Simulation summary

## a-InGaZnO4 (cooling rate 270 K/ps), O atom (bonded to 1 Ga and 3 Zn at 1.87 to 2.43 Å), no defects, quench #6
r2SCAN results
remark: such values missed their lab check; a learned potential made the glass
quadrupole coupling C_Q of ¹⁷O: -3.46 MHz
field-gradient asymmetry η: 0.59